Simulation summary

r2SCAN gives the (100) surface of Pt5Cu2Ga (space group Pbam) (5.4 Å film) a density of states within about 0.2 eV of the Fermi level of 0.863 states/eV per atom.
r2SCAN predicts that the (10-10) facet of TiTaAl (space group No. 194) (slab thickness = 11.8 Å) has a density of states within about 0.2 eV of the Fermi level of 0.690 states/eV per atom.
rev-vdW-DF2 gives a sheet of SbNbSe4 (space group C2/m) (1 layer) (remark: doubtful: the cells may differ in a second way, such as a distortion that only some of them made, so their differences needn't come from the stated change) a density of states within about 0.2 eV of the Fermi level of 0.206 states/eV per atom.
MS-B86bl gives the (100) facet of Mg<sub>4</sub>PdAl (space group No. 97) (slab thickness = 13.4 Å) a density of states within about 0.2 eV of the Fermi level of 0.441 states/eV per atom.
r2SCAN gives a (10-10)-oriented film of Zr<sub>6</sub>PdSe<sub>2</sub> (~13 Å thick, indexed on the ordered crystal's axes, outermost Zr replaced by Hf) a density of states within about 0.2 eV of the Fermi level of 0.839 states/eV per atom.
r2SCAN gives TbHg (space group No. 221) a density of states within about 0.2 eV of the Fermi level of 4.048 states/eV per atom, a mean Fermi velocity of 0.959 10⁵ m/s, a spin polarisation near the Fermi level of -67.42 % and a largest spin moment on one atom of 5.797 μB.
r2SCAN+rVV10 gives the (010) facet of CoPt<sub>2</sub>Ge<sub>4</sub> (space group No. 12) (slab thickness = 8.3 Å) a density of states within about 0.2 eV of the Fermi level of 0.471 states/eV per atom.
vdW-DF gives the (100) facet of LaHf<sub>2</sub>Ir<sub>2</sub> (space group No. 139) (slab thickness = 6.7 Å) a density of states within about 0.2 eV of the Fermi level of 1.124 states/eV per atom.
LDA predicts that the (100) facet of Mo<sub>3</sub>IrPt<sub>2</sub> (space group No. 10) (slab thickness = 4.9 Å) has a density of states within about 0.2 eV of the Fermi level of 0.839 states/eV per atom.
vdW-DF-C09 predicts that Ir<sub>4</sub>Rh (space group No. 166) has a density of states within about 0.2 eV of the Fermi level of 1.003 states/eV per atom.
LDA gives W2ReS5Se (space group Cm) a density of states within about 0.2 eV of the Fermi level of 0.414 states/eV per atom.
PBEsol gives the (10-10) surface of Pt3Cu (space group R-3m) (4.7 Å film) a density of states within about 0.2 eV of the Fermi level of 1.405 states/eV per atom.
r2SCAN+SOC gives the (100) surface of Hf2RuAu6 (space group C2/m) (12.0 Å film) a density of states within about 0.2 eV of the Fermi level of 0.449 states/eV per atom.
rVV10 gives TaBSe (space group No. 166) a density of states within about 0.2 eV of the Fermi level of 0.217 states/eV per atom.
r2SCAN predicts that NiAuSnBi (space group No. 156) has a density of states within about 0.2 eV of the Fermi level of 0.452 states/eV per atom and a mean Fermi velocity of 7.697 10⁵ m/s.
BEEF-vdW gives the (101) facet of Ag<sub>5</sub>Se<sub>4</sub> (space group No. 87) (slab thickness = 11.8 Å) a density of states within about 0.2 eV of the Fermi level of 0.384 states/eV per atom.
LDA gives a (11-20) film of InGa4Bi (about 7 Å thick) (remark: doubtful) a density of states within about 0.2 eV of the Fermi level of 0.410 states/eV per atom.
PBEsol gives the (110) surface of IrGe (space group Pnma) (9.0 Å film) a density of states within about 0.2 eV of the Fermi level of 0.491 states/eV per atom.
HSE03 predicts that a (010)-oriented film of AuAsTe (thickness ≈ 8 Å, indices referred to the ordered cell) has a density of states within about 0.2 eV of the Fermi level of 0.285 states/eV per atom.
HSE06 predicts that TiV<sub>2</sub>Ir (space group No. 216) has a density of states within about 0.2 eV of the Fermi level of 0.658 states/eV per atom and a mean Fermi velocity of 4.246 10⁵ m/s.
r2SCAN predicts that a (100)-oriented film of TaNb<sub>8</sub> (thickness of about 10 Å, with substitution of the outermost Nb by V) has a density of states within about 0.2 eV of the Fermi level of 1.037 states/eV per atom.
r2SCAN predicts that a (100)-oriented film of Au<sub>4</sub>Cu<sub>5</sub>Zn (~13 Å thick, indexed on the ordered crystal's axes, outermost Au replaced by Pt) has a density of states within about 0.2 eV of the Fermi level of 0.311 states/eV per atom.
r2SCAN gives a (001) film of Fe2Pd8Au (about 12 Å thick (on the ordered crystal's own axes), with Ni for the outermost Pd) a density of states within about 0.2 eV of the Fermi level of 0.599 states/eV per atom, a spin polarisation near the Fermi level of -53.40 % and a largest spin moment on one atom of 3.579 μB.
TM gives a (100)-oriented film of Ag<sub>4</sub>In<sub>5</sub> (thickness ≈ 10 Å) (remark: doubtful) a density of states within about 0.2 eV of the Fermi level of 0.389 states/eV per atom.